First-principles data

Ti$_2$CuZn$_3$ [Pmm2] by r²SCAN → mean Bader effective charge Q$_B$ of Ti 1.24 e, mean Bader effective charge Q$_B$ of Cu -0.75 e, mean Bader effective charge Q$_B$ of Zn -0.58 e
Ce$_2$PuSb$_2$N$_2$ [C2/m] by r²SCAN → mean Bader effective charge Q$_B$ of Ce 1.83 e, mean Bader effective charge Q$_B$ of Pu 1.55 e, mean Bader effective charge Q$_B$ of Sb -1.09 e, mean Bader effective charge Q$_B$ of N -1.52 e
SrLa$_2$Mn$_2$O$_7$ [I4/mmm] by r²SCAN+U → mean Bader effective charge Q$_B$ of Sr 1.64 e, mean Bader effective charge Q$_B$ of La 2.10 e, mean Bader effective charge Q$_B$ of Mn 1.78 e, mean Bader effective charge Q$_B$ of O -1.34 e
AgPb$_2$IBr$_4$ [C2/m] by r²SCAN+rVV10 → mean Bader effective charge Q$_B$ of Ag 0.53 e, mean Bader effective charge Q$_B$ of Pb 1.17 e, mean Bader effective charge Q$_B$ of I -0.54 e, mean Bader effective charge Q$_B$ of Br -0.58 e
Na$_2$SrP$_2$S$_6$·8H$_2$O [C2/c] by r²SCAN+rVV10 → mean Bader effective charge Q$_B$ of Na 0.89 e, mean Bader effective charge Q$_B$ of Sr 1.70 e, mean Bader effective charge Q$_B$ of H 0.59 e, mean Bader effective charge Q$_B$ of P 1.38 e, mean Bader effective charge Q$_B$ of O -1.26 e, mean Bader effective charge Q$_B$ of S -0.94 e
Ti$_3$S$_4$ [C2/m] by r²SCAN → mean Bader effective charge Q$_B$ of Ti 1.63 e, mean Bader effective charge Q$_B$ of S -1.22 e
CaZn$_5$Ga$_2$ [Immm] by r²SCAN → mean Bader effective charge Q$_B$ of Ca 1.40 e, mean Bader effective charge Q$_B$ of Zn -0.10 e, mean Bader effective charge Q$_B$ of Ga -0.44 e
NbNiCuZn [P4mm] by r²SCAN → mean Bader effective charge Q$_B$ of Nb 0.78 e, mean Bader effective charge Q$_B$ of Ni -0.53 e, mean Bader effective charge Q$_B$ of Cu -0.41 e, mean Bader effective charge Q$_B$ of Zn 0.16 e
Sr$_2$Cu$_3$AgAs$_4$ [P$\bar{4}$m2] by r²SCAN → mean Bader effective charge Q$_B$ of Sr 1.43 e, mean Bader effective charge Q$_B$ of Cu 0.07 e, mean Bader effective charge Q$_B$ of Ag -0.07 e, mean Bader effective charge Q$_B$ of As -0.75 e
MgGaAs [C2] by r²SCAN → mean Bader effective charge Q$_B$ of Mg 1.61 e, mean Bader effective charge Q$_B$ of Ga 0.19 e, mean Bader effective charge Q$_B$ of As -1.80 e
InVBr$_3$ [Pnma] by r²SCAN+U+rVV10 → mean Bader effective charge Q$_B$ of In 0.74 e, mean Bader effective charge Q$_B$ of V 1.35 e, mean Bader effective charge Q$_B$ of Br -0.70 e
Y$_3$ZrNi$_8$ [R3m] by r²SCAN → mean Bader effective charge Q$_B$ of Y 1.48 e, mean Bader effective charge Q$_B$ of Zr 1.39 e, mean Bader effective charge Q$_B$ of Ni -0.73 e
Ca$_2$Rh$_4$Sn$_3$ [Cmce] by r²SCAN → mean Bader effective charge Q$_B$ of Ca 1.38 e, mean Bader effective charge Q$_B$ of Rh -0.91 e, mean Bader effective charge Q$_B$ of Sn 0.29 e
perovskite-type LaRh$_3$B by r²SCAN → mean Bader effective charge Q$_B$ of La 1.49 e, mean Bader effective charge Q$_B$ of Rh -0.45 e, mean Bader effective charge Q$_B$ of B -0.13 e
C14H16B2FeO4 [C2/m] by r²SCAN+rVV10 → mean Bader effective charge Q$_B$ of Fe 0.84 e, mean Bader effective charge Q$_B$ of H 0.07 e, mean Bader effective charge Q$_B$ of B 2.29 e, mean Bader effective charge Q$_B$ of C -0.08 e, mean Bader effective charge Q$_B$ of O -1.35 e
Ni$_3$Pt$_4$Ga$_2$ [C2/m] by r²SCAN → mean Bader effective charge Q$_B$ of Ni 0.26 e, mean Bader effective charge Q$_B$ of Pt -0.62 e, mean Bader effective charge Q$_B$ of Ga 0.84 e
C$_{32}$H$_{16}$F$_{12}$N$_6$O$_4$S$_8$Zn [P$\bar{1}$] by r²SCAN+rVV10 → mean Bader effective charge Q$_B$ of F -0.68 e
ScHfN$_2$ [P6$_3$/mmc] by r²SCAN → mean Bader effective charge Q$_B$ of Sc 1.70 e, mean Bader effective charge Q$_B$ of Hf 2.21 e, mean Bader effective charge Q$_B$ of N -1.95 e
Ba$_{12}$IrAg$_6$ [R$\bar{3}$] by r²SCAN → mean Bader effective charge Q$_B$ of Ba 0.99 e, mean Bader effective charge Q$_B$ of Ir -2.09 e, mean Bader effective charge Q$_B$ of Ag -1.63 e
C$_8$H$_{10}$O$_3$ [P$\bar{1}$] by r²SCAN+rVV10 → mean Bader effective charge Q$_B$ of C 0.31 e, mean Bader effective charge Q$_B$ of H 0.12 e, mean Bader effective charge Q$_B$ of O -1.22 e
Cs$_6$AuH$_3$F$_2$ [C2/m] by r²SCAN+rVV10 → mean Bader effective charge Q$_B$ of Cs 0.80 e, mean Bader effective charge Q$_B$ of Au -0.77 e, mean Bader effective charge Q$_B$ of H -0.75 e, mean Bader effective charge Q$_B$ of F -0.89 e
Ca$_2$Pd$_3$Ga$_5$ [Ibam] by r²SCAN → mean Bader effective charge Q$_B$ of Ca 1.41 e, mean Bader effective charge Q$_B$ of Pd -0.93 e, mean Bader effective charge Q$_B$ of Ga 0.00 e
LaNd$_5$N$_6$ [C2/m] by r²SCAN → mean Bader effective charge Q$_B$ of La 1.79 e, mean Bader effective charge Q$_B$ of Nd 1.85 e, mean Bader effective charge Q$_B$ of N -1.84 e
CuAgAl [P21/m] by r²SCAN → mean Bader effective charge Q$_B$ of Cu -0.43 e, mean Bader effective charge Q$_B$ of Ag -0.74 e, mean Bader effective charge Q$_B$ of Al 1.17 e